DFT results

ScPt₇Ge₂ (I4/mmm, tetragonal)
functional: DFT (r2SCAN)
ΔE_f: -0.73 eV/atom

Li2PbIrO6 (R3)
functional: DFT (r2SCAN)
conduction-band density-of-states effective mass: 1.8 m_e
effective conduction band density of states (300 K): 5.9e+19 cm^-3
energy separation to the next conduction band of the same spin: 0.50 eV
effective mass of holes: 2.9 m_e
hole density-of-states effective mass: 5.1 m_e
effective density of states for holes at room temperature: 2.9e+20 cm^-3

LaPd2In (Pmma)
functional: DFT (r2SCAN)
reflectance at 450 nm: 46 %
reflectance at 550 nm: 51 %
reflectance at 633 nm: 54 %
reflectance at 650 nm: 54 %

Tl₃Pu₂HfS₆ (C2/m, monoclinic)
functional: r²SCAN+rVV10
ρλ along the worst axis: 412 ×10⁻¹⁶ Ω m²
spin polarization of the current: 100 %

C₁₂H₁₆Br₂N₄NiO₄ (P2₁/c, monoclinic)
functional: r²SCAN+rVV10
Bader volume averaged over N sites: 14.5 Å^3
Bader volume averaged over H sites: 4.4 Å^3
Bader volume averaged over Ni sites: 8.9 Å^3
Bader volume averaged over C sites: 9.7 Å^3
Bader volume averaged over O sites: 17.4 Å^3
Bader volume averaged over Br sites: 39.1 Å^3

ZrPd5P (P4/mmm)
functional: DFT (r2SCAN)
B_0: 180 GPa

Ti₆PtTe₂ (P-62m, hexagonal)
functional: DFT (r2SCAN)
color coordinate L*: 79
a*: 4
colour coordinate b*: 3
metric chroma C*_ab: 5

Na₂AgPdBr₆ (P1, triclinic)
functional: r²SCAN+rVV10
saturation magnetization: 0.044 T
DOS spin polarization at E_F: 94 %

Sr3Ga3Ge2NbO14 (P321)
functional: DFT (r2SCAN)
B_0: 101 GPa

TiGa₂ (I4₁/amd, tetragonal)
functional: DFT (r2SCAN)
reflectance at 450 nm: 49 %
reflectance at 550 nm: 51 %
reflectance at 633 nm: 53 %
reflectance at 650 nm: 53 %

Rh₂TeO₆ (P4₂/mnm, tetragonal)
functional: DFT (r2SCAN)
bulk modulus (K): 230 GPa

PuAuBi₂ (P4/nmm, tetragonal)
functional: r²SCAN+rVV10
average interband ε₂ between 800 and 2500 nm: 45

ScMg2Au3 (P4/mmm)
functional: DFT (r2SCAN)
D(E_F) with spin-orbit interaction: 0.39 per eV per atom

BaNiIr₂ (R3m, rhombohedral)
functional: DFT (r2SCAN)
D(E_F) with spin-orbit interaction: 0.59 per eV per atom

Pd₆Cu₂Ga (Fmmm, orthorhombic)
functional: DFT (r2SCAN)
avg. Bader charge (Pd): -0.21 e
avg. Bader charge (Cu): 0.26 e
avg. Bader charge (Ga): 0.74 e

Zr₃NbN₄ (R-3m, rhombohedral)
functional: DFT (r2SCAN)
avg. Bader charge (Zr): 1.99 e
avg. Bader charge (Nb): 1.78 e
avg. Bader charge (N): -1.94 e

Ca₃PbTe₄ (Cmmm, orthorhombic)
functional: r²SCAN+rVV10
hole effective mass along a: 0.58 m_e
c-axis hole mass m_h,c: 1.2 m_e
b-axis hole mass m_h,b: 20 m_e

CaNi4As3 (P4/mmm)
functional: DFT (r2SCAN)
interband contribution to ε_2 at 3 eV: 9.8
interband contribution to ε_2 at 5 eV: 6.9

SrZnBiSb (I4/mmm, tetragonal)
functional: r²SCAN+rVV10
ΔE_f: -0.64 eV/atom

SnIr₂Se₅ (P2/m, monoclinic)
functional: r²SCAN+rVV10
minimum Ir–Se interatomic distance: 2.44 Å
minimum Sn–Se interatomic distance: 2.53 Å

Rb₃BiPu₂O₉ (P3m1, trigonal)
functional: DFT (r2SCAN)
conduction-band density-of-states effective mass: 4.3 m_e
effective conduction band density of states (300 K): 2.2e+20 cm^-3
energy separation to the next conduction band of the same spin: 0.22 eV
energy separation to the opposite-spin conduction band minimum: 0.28 eV
effective mass of holes: 13 m_e
hole density-of-states effective mass: 10 m_e

V₂Te₂O₉ (P2₁/c, monoclinic)
functional: DFT (r2SCAN)
Pugh's ductility index (B/G): 1.19
longitudinal wave velocity: 3.90 km s⁻¹
transverse sound velocity: 2.46 km s⁻¹
average sound velocity: 2.70 km s⁻¹
Debye temperature θ_D: 338 K
minimal lattice thermal conductivity (k_min): 0.87 W/mK

CuAlSe₂ (R3m, rhombohedral)
functional: DFT (r2SCAN)
ratio of absorption cross-section to particle volume for a small sphere suspended in water at wavelengths of 400 to 700 nm: 4.4 μm²/μm³
ratio of absorption cross-section to particle volume for a small sphere suspended in water at wavelengths of 700 to 1350 nm: 0.71 μm²/μm³

LaPdAu11 (C2/m)
functional: DFT (r2SCAN)
color coordinate L*: 81
a*: 1
colour coordinate b*: 6
metric chroma C*_ab: 6